Calculated properties

- SiO adsorbed on Ru(10-11): rev-vdW-DF2 shortest O-Ru distance (adsorbate O, surface Ru) 2.14 Å, shortest Si-Ru distance (adsorbate Si, surface Ru) 2.36 Å, length of the O–Si bond in the adsorbed state 1.68 Å